DFT results

| Crystal | Case | Method | Remark | Piezoelectric constant e33 [C/m²] | Piezoelectric constant e31 [C/m²] | Piezoelectric constant e15 [C/m²] | Piezoelectric constant e31,f of a clamped film [C/m²] |
|---|---|---|---|---|---|---|---|
| wurtzite GaN containing 33.3 at.% gadolinium relative to total cations | (0001) growth plane, +2% biaxial strain, one quasi-random Ga32Gd16N48 simulation cell, free of domain walls | r2SCAN+rVV10 | not checked against measurements | 1.91 | -0.55 | -0.24 | -1.51 |